Task: estimate the r2SCAN+rVV10 result for an O atom (in C2H6AlO3; bonded to 2 O) of the adsorbed product of the step O-AlMe2* + O3 → O-AlMe(CH2-OOOH)* (earlier: AlMe3 monomer binds at O-H and loses Me as CH4) on α-cristobalite SiO2(101) with 4.9 single silanols per nm² (coverage 0.61 per nm²) (remark: the product may have lower forms).
Answer: bond length O-O 1.43 Å and height above the adsorbate-free surface's top heavy atom 2.1 Å

Q: What does PBEsol at r2SCAN's lattice give for the Sn-O pair (Sn_Hf–O_i) in baddeleyite-type HfO2 (charge +2, C1 symmetry)?
A: The bond length O-O (the shortest at the defect) is 1.419 Å.

Q: What does RPBE at r2SCAN's lattice give for an O interstitial in cubic In2O3 (charge +1, C1 symmetry)?
A: The bond length O-O (at the defect) is 1.389 Å.

Q: What does PBEsol at r2SCAN's lattice give for the Al-O pair (Al_Ga–O_i) in InGaZnO4 (No. 10) (Ga and Zn ordered in rows, charge 0, Cs symmetry)?
A: The bond length O-O (at the defect) is 1.444 Å and the mean distance from Al to 5 O neighbours (for the defect's Al) is 1.853 Å.